Computed values

In-Ga-Zn oxide (amorphous, 2:1:3 metal atomic ratio), Zn atom (bonded to 4 O; 3.55 Å from the defect) at an O vacancy holding one H (charge -1; as H on metal; the missing O was bonded to 1 In, 2 Ga and 1 Zn; nearest metals Ga at 1.3 Å, In at 1.7 Å, Zn at 2.7 Å, Ga at 3.1 Å and Zn at 3.3 Å) by HSE06 on r2SCAN geometries (remark: such values missed their lab check; a learned potential made the glass; metals trap two of the electrons, and in HSE06 such forms are almost never as stable as charge +1; the sign means little, as η is near 1) → ⁶⁷Zn C_Q 12.8 MHz
low-density non-crystalline InGaZnO4 (mass density 5.24 g/cm³), Zn atom (bonded to 4 O; 3.31 Å from the defect) at interstitial H (charge -1; as a hydroxyl; nearest metals Ga at 2.5 Å, Ga at 2.7 Å, In at 2.7 Å, Ga at 3.3 Å and Zn at 3.3 Å) by LAK on r2SCAN geometries (remark: such values missed their lab check; a learned potential made the glass; metals trap two of the electrons, and in HSE06 such forms are almost never as stable as charge +1; includes a lasting rearrangement of the glass) → ⁶⁷Zn C_Q 21.1 MHz
non-crystalline In-Zn oxide of metal composition In:Zn = 1:5, Zn atom (bonded to 4 O and 1 H; to 4 O without the defect; 1.78 Å from the defect) at an O vacancy holding two H (charge 0; as two H on metals; the missing O was bonded to 1 In and 3 Zn; nearest metals Zn at 2.0 Å, Zn at 2.1 Å, In at 2.4 Å, Zn at 2.6 Å and Zn at 2.6 Å) by HSE06 on r2SCAN geometries (remark: such values missed their lab check; a learned potential made the glass) → ⁶⁷Zn C_Q 29.5 MHz
In-Ga-Zn oxide (amorphous, 2:1:1 metal atomic ratio), Zn atom (bonded to 4 O at 1.96 to 2.06 Å), no defects, quench #7 by LAK on r2SCAN geometries (remark: such values missed their lab check; a learned potential made the glass) → ⁶⁷Zn C_Q -19.2 MHz